r²SCAN gives F interstitial at the interface between TiC(111) and 4H-SiC(000-1) (3.05×10¹⁴/cm²) (remark: a lone dopant may differ; an idealized interface; this method failed its lab check on Si and Ge) an energy difference between an interstitial deep in the 4H-SiC layer and the main interface site, E_interstitial − E_interface of 1.76 eV, an energy of an interstitial at the interface relative to the main interface site of 0.00 eV and a relative energy of an interstitial in the bulk of TiC (main interface site as zero) of 0.14 eV.